HfGeSi4N8 in I-4, H_{i} (q = 0), 28-atom supercell, elemental reference states by PBE (remark: doubtful: it includes the strain energy of another functional's geometry) => formation energy 1.40 eV
thallium gallium selenide in P-6m2, H_{i} (q = 0), 32-atom supercell, elemental reference states by PBE+D3(BJ) (remark: doubtful) => formation energy 0.45 eV
RbCu4S3 in P4/mmm, neutral Cu interstitial, 32-atom cell, from the pure elements by TPSS (remark: doubtful: it includes the strain energy of another functional's geometry) => formation energy 0.66 eV
Y2Sc2InN5 in C2/m, Sc_{Y} (q = 0), 30-atom supercell, elemental reference states by PBE => formation energy -0.28 eV
Ga7Te10 in R32, V_{Te} (q = 0) (site 2 of 5), supercell of 34 atoms, under tellurium-rich conditions by MS2 (remark: doubtful: it includes the strain energy of another functional's geometry) => formation energy 1.03 eV
BaAgAs in P63/mmc, V_{Ba} (q = 0), 24-atom supercell, elemental reference states by SevenNet-0 (machine-learned potential) => formation energy 3.13 eV
CsSeO4 in I41/amd, V_{Cs} (q = 0), 24-atom supercell, elemental reference states by r2SCAN => formation energy 7.07 eV
titanium(III) nitride in I4/mmm, N_{i} (q = 0), 32-atom supercell at -1% equibiaxial strain parallel to (001), N-rich growth conditions by PBEsol => formation energy 4.91 eV
ordered Zr0.75Ti1.25N in Amm2, Ti_{Zr} (q = 0) (site 2 of 3), 24-atom supercell, elemental reference states by PBEsol => formation energy -0.05 eV
Mo3CrN4 in P-3m1, V_{Cr} (q = 0), 32-atom supercell, elemental reference states by PET-OMat-S (machine-learned potential) => formation energy -0.15 eV
elemental silicon clathrate VIII, F_{i} (q = 0), 46-atom supercell, elemental reference states by PBE => formation energy -2.19 eV
Si4N4SeO in Cm, N_{i} (q = 0), 30-atom supercell, elemental reference states by LDA (remark: doubtful: it includes the strain energy of another functional's geometry) => formation energy 3.77 eV
boron nitride, V_{N} (q = 0) in a sheet, supercell of 32 atoms, under nitrogen-rich conditions by PET-OMat-S (machine-learned potential) => formation energy 6.93 eV
TiNbSi4 in Amm2, V_{Si} (q = 0) (site 1 of 4), 30-atom supercell, elemental reference states by PBEsol => formation energy 0.02 eV
Ti2VCN2 in P3m1, neutral Ti vacancy (next to 6 N), 24-atom cell, from the pure elements by PBE (remark: doubtful: it includes the strain energy of another functional's geometry) => formation energy 3.41 eV
InSb3Te6, neutral Te-on-Sb antisite (site 1 of 3) in a sheet, 20-atom cell, from the pure elements by MACE-MPA-0 (machine-learned potential) => formation energy 0.71 eV
ordered InSe0.5S0.5 in Cm, S_{Se} (q = 0) (site 2 of 3), 36-atom supercell, elemental reference states by PBE+D3 (remark: doubtful: it includes the strain energy of another functional's geometry) => formation energy -0.18 eV
Ta5NbN6 in Pm, V_{N} (q = 0) (site 1 of 6), 24-atom supercell, elemental reference states by r2SCAN => formation energy 3.66 eV
MoVS3Se in P3m1, v_{V} (q = 0), 24-atom supercell, elemental reference states by PBE+D3(BJ) => formation energy 5.39 eV
SnGe4SeTe4 in Cm, V_{Ge} (q = 0) (site 4 of 4), 30-atom supercell, elemental reference states by rVV10 => formation energy 0.94 eV
In5P2AsSb2 in Cm, V_{P} (q = 0) (site 2 of 2), 30-atom supercell, elemental reference states by PET-OMat-S (machine-learned potential) => formation energy 2.03 eV
tetragonal lithium indate, V_{Li} (q = 0), 32-atom supercell at +1.2% equibiaxial strain parallel to (001), pure elements as reservoirs by PBEsol => formation energy 4.59 eV
Ti4InC2Sb in P-6m2, V_{Ti} (q = 0) (site 2 of 2), 32-atom supercell, elemental reference states by PBE => formation energy 4.46 eV
GaAl3B2N6 in Cm, V_{N} (q = 0) (site 6 of 6), 36-atom supercell, elemental reference states by PBEsol => formation energy 5.77 eV